At the RPBE level, Li3Ag3PAs (P3m1) (at 20 GPa) shows a density of states within about 0.2 eV of the Fermi level of 0.074 states/eV per atom.

At the PBEsol level, Ag3Cd (P6_3/mmc) (under uniaxial strain of +0.75% in the [0001] direction) shows a density of states within about 0.2 eV of the Fermi level of 0.229 states/eV per atom, an energy relative to the unstrained cell of 0.343 meV/atom and a uniaxial stress, positive in tension of 1.141 GPa.

At the PBE level, ZrSSe (P-3m1) (remark: doubtful) shows a density of states within about 0.2 eV of the Fermi level of 0.216 states/eV per atom.

At the vdW-DF2 level, FeCo2 (R3m) (ε_biax = +1.5% in the (10-10) plane) shows a density of states within about 0.2 eV of the Fermi level of 1.011 states/eV per atom, a spin polarisation near the Fermi level of -47.17 % and a largest spin moment on one atom of 2.721 μB.

According to LDA, a nanosheet of ZrSnTe4 (+2.4% uniaxial strain along the shortest lattice vector, other dimensions fixed) has a density of states within about 0.2 eV of the Fermi level of 0.339 states/eV per atom, an energy relative to the unstrained cell of 3.742 meV/atom and a uniaxial stress, positive in tension of 1.127 N/m.

According to rev-vdW-DF2, MoCo2Si6 (P-3m1) (at 5 GPa) has a density of states within about 0.2 eV of the Fermi level of 0.359 states/eV per atom.

According to LDA, V2Te3 (R-3) (ε_biax = -2% in the (0001) plane) has a density of states within about 0.2 eV of the Fermi level of 1.212 states/eV per atom, a spin polarisation near the Fermi level of 68.35 % and a largest spin moment on one atom of 1.778 μB.

According to PBEsol, PbSi4CGe4 (R3m) has a density of states within about 0.2 eV of the Fermi level of 0.213 states/eV per atom.

According to PBEsol, MnFeNi6 (P4/mmm) (-3.6% biaxial strain in the (001) plane, other dimensions held) has a density of states within about 0.2 eV of the Fermi level of 0.799 states/eV per atom, a spin polarisation near the Fermi level of -21.40 %, a largest spin moment on one atom of 3.026 μB, an energy relative to the unstrained cell of 45.66 meV/atom and a mean in-plane stress, positive in tension of -20.80 GPa.

According to rev-vdW-DF2, RuAl (P2_13) has a density of states within about 0.2 eV of the Fermi level of 0.736 states/eV per atom.

At the PBEsol level, a nanosheet of Ti2MoReSeS7 shows a density of states within about 0.2 eV of the Fermi level of 0.259 states/eV per atom.

According to WC, TaZrC (P3m1) (constrained to the TaVC lattice) has a density of states within about 0.2 eV of the Fermi level of 0.611 states/eV per atom and a mean Fermi velocity of 3.992 10⁵ m/s.